Calculations on La2AgPt5Al4 in Cmmm with rSCAN (remark: doubtful: it includes the strain energy of another functional's geometry) yield an energy of mixing from LaAg3Al2 and LaPt3Al2 in the P6/mmm structure of 10.35 meV/atom.